[r²SCAN] CsCdBi [P4/nmm], +5.4% shear strain between [100] and [001]: N(E) within ~0.2 eV of E_F = 0.092 states/eV per atom, energy relative to the unstrained structure = 1.637 meV atom⁻¹, σ_shear = 0.257 GPa